Q: What does RPBE//rev-vdW-DF2 give for the surface reaction Si$_2$Cl$_6$(ads) → SiCl$_2$SiCl$_3$(ads) + Cl(ads) on Ni/Si-terminated NiSi(111) with 2.6 Si adatoms per nm² (A = 1.16 nm²) (remark: it binds differently on the clean surface)?
A: The ΔE$_a$,app (covered − clean), with gas-phase reference states is -0.11 eV.

Task: estimate the rev-vdW-DF2//r²SCAN+rVV10 result for the reaction HfCl4 → HfCl3* + Cl* (with one of the surface's OH pulled off it and onto the Hf) on OH-covered Cu$_2$O(100) (5.6 bridging OH per nm²), a model for native Cu oxide (supercell area of 1.43 nm²) (remark: not checked against measurements).
Answer: reaction energy with the products still adsorbed, referenced to the separated reactants -1.57 eV

Task: estimate the r²SCAN+rVV10 result for polar orthorhombic Hf$_{0.5}$Zr$_{0.5}$O$_2$ (space group Pca2_1) with 6.25% of the cations replaced by Lu and 6.25% by Ta (σ = 0, Hf$_{14}$Zr$_{14}$Lu$_2$Ta$_2$O$_{64}$ SQS (one configuration), monodomain, direction 1 = longest axis, direction 3 = +P defined from the fluorite structure).
Answer: e33 (clamped-ion) 0.64 C/m², e33 − e33^(0), with e33^(0) the clamped-ion term -2.14 C/m² and C33 (clamped-ion) 438 GPa

Q: What does r²SCAN + spin-orbit coupling + Boltzmann transport with a constant mean free path give for orthorhombic ScNiGa$_2$ in Cmcm (r2SCAN-relaxed structure, a < c < b) (remark: the same calculation in r2SCAN missed its lab check)?
A: The normal Hall coefficient at 295 K (low field along a, negative for n-type conduction) is 1.28 ×10⁻¹⁰ m³/C, the low-field Hall coefficient R$_0$ for H ∥ b at T = 295 K is 6.07 ×10⁻¹⁰ m³/C, the low-field ordinary Hall coeff. (295 K, B ∥ c, n-type negative) is 2.66 ×10⁻¹⁰ m³/C and the ordinary R$_H$ at 295 K (low-field limit, directional average, negative if electron-like) is 3.33 ×10⁻¹⁰ m³/C.

Q: What does rev-vdW-DF2 give for MeSO3H adsorbed on bare β-Mo2N(001) (coverage 0.69 × 10¹⁴ cm⁻², molecular state) (remark: the surface is metastable, as it has a lower form; at best metastable, as a reacted form is lower in r2SCAN+rVV10)?
A: The shortest bond from adsorbate O to surface Mo is 2.29 Å.

Q: What does DFT (r2SCAN) give for a Zn atom (bonded to 5 O; to 4 O without the defect; 3.21 Å from the defect) at interstitial H (charge -1; as a hydroxyl; nearest metals Ga at 2.3 Å, Ga at 2.5 Å, Ga at 2.6 Å, Zn at 3.1 Å and Zn at 3.1 Å) in a-GaZnO (Ga:Zn = 1:2) (remark: such values missed their lab check; a learned potential made the glass; metals trap two of the electrons, and in HSE06 such forms are almost never as stable as charge +1; the sign means little, as η is near 1)?
A: The ⁶⁷Zn quadrupole coupling constant (C_Q) is -13.7 MHz and the η$_Q$ is 0.95.

Task: estimate the r²SCAN+rVV10 result for Zn-doped monoclinic Hf$_{0.5}$Zr$_{0.5}$O$_2$ (P21/c) with Zn on 9.38% of cation sites and charge-compensating vacancies on 4.69% of O sites (stress-free, Zr$_{15}$Hf$_{14}$Zn$_3$O$_{61}$ SQS supercell, one configuration) (remark: not checked against measurements).
Answer: energy difference from the polar Pca2_1 phase, E − E(Pca2_1) -30.7 meV per formula unit

Q: What does RPBE on rescaled rev-vdW-DF2 geometries give for W-doped Rh(100) (one substitutional W in the topmost layer) (remark: the same calculation in rev-vdW-DF2 missed its lab check on pure metals)?
A: The W_Rh defect formation energy with chemical potentials from solid W and solid Rh is -0.03 eV and the energy change on moving the impurity to this site from an equivalent site 3.7 Å below the surface is 0.81 eV.

Task: estimate the DFT (PBEsol) result for tetragonal (P42/nmc) ZrO$_2$ doped with 6.25 at.% Si (cation basis) (+2% biaxial strain relative to the polar phase's (111) plane, lowest-energy orientation for this phase, one Zr$_{30}$Si$_2$O$_{64}$ SQS cell) (remark: not checked against measurements; the tetragonal cell is distorted, and is tetragonal only on average).
Answer: min(a$_{pc}$, b$_{pc}$, c$_{pc}$) 5.064 Å, b$_{pc}$ (a$_{pc}$ ≤ b$_{pc}$ ≤ c$_{pc}$) 5.136 Å and largest pseudocubic lattice parameter 5.211 Å

Q: What does transition-state theory on optB88-vdW//r²SCAN+rVV10 give for the reaction [C2H3O2]* + Mo(cht)(CO)3 → [C2H3O2]Mo(cht)(CO)2* + CO (Mo(cht)(CO)3 = tricarbonyl(cycloheptatriene)molybdenum) at a full inhibitor layer of acetic acid (bound by AcOH + OH* → C2H3O2* + H2O; 5.4 per nm²) on non-crystalline Al$_2$O$_3$ with 7.2 surface OH groups per square nanometer (1.11 nm² periodic slab, gas held at 10 Pa) (remark: not checked against measurements; an unconfirmed saddle; one patch of a glass that a learned potential made; the reference layer relaxed to a lower form; the slab has a lower form; with estimated vibrations)?
A: The log10 of the site-normalized net reaction rate in s⁻¹ at 150 °C, with competing channels neglected is -11.1, the log10 of the site-normalized net reaction rate in s⁻¹ at 250 °C, with competing channels neglected is -9.1 and the log10 of the site-normalized net reaction rate in s⁻¹ at 350 °C, with competing channels neglected is -7.7.

Task: estimate the transition-state theory on r²SCAN+rVV10 result for the reaction [C4H10O3P]* + Mo(PhEt)2 → [C4H10O3P]Mo(PhEt)* + PhEt (Mo(PhEt)2 = bis(ethylbenzene)molybdenum) at a full inhibitor layer of butylphosphonic acid (bound by BuPO3H2 → PC4H10O3* + ½ H2; 5.9 per nm²) on clean Mo(110) (1.54 nm² periodic slab, gas held at 10 Pa) (remark: not checked against measurements; a structure isn't fully relaxed; from a constrained structure, not a true saddle; the final products' energy is unknown; with estimated vibrations).
Answer: log10 of the site-normalized net reaction rate in s⁻¹ at 150 °C, with competing channels neglected -85.4, log10 of the site-normalized net reaction rate in s⁻¹ at 250 °C, with competing channels neglected -69.5 and log10 of the site-normalized net reaction rate in s⁻¹ at 350 °C, with competing channels neglected -58.7

Task: estimate the binary-encounter-Bethe (BEB) theory on Hartree-Fock orbitals with an ωB97M-V threshold result for gaseous ZrF4(NCMe) (name: (acetonitrile)tetrafluorozirconium) (remark: not checked against measurements; its ionization threshold is unsure; Hartree-Fock's electronic state may differ from DFT's).
Answer: ionization rate constant K$_{iz}$ for Maxwellian electrons at T$_e$ = 2 eV 3.8e-17 m³/s, ionization rate constant K$_{iz}$ for Maxwellian electrons at T$_e$ = 3 eV 6e-16 m³/s, ionization rate constant K$_{iz}$ for Maxwellian electrons at T$_e$ = 5 eV 6.7e-15 m³/s and ionization rate constant K$_{iz}$ for Maxwellian electrons at T$_e$ = 10 eV 5.3e-14 m³/s